Ge2ScSb3Se4Te4 (C222) by PET-OMat-S (machine-learned potential) → formation energy -0.28 eV per atom
MnP-type VS by PBEsol (remark: doubtful: it includes the strain energy of another functional's geometry) → formation energy -1.11 eV per atom [experiment: VS (phase not stated): formation enthalpy -45 kcal/mol, or -0.976 eV/atom (298 K)]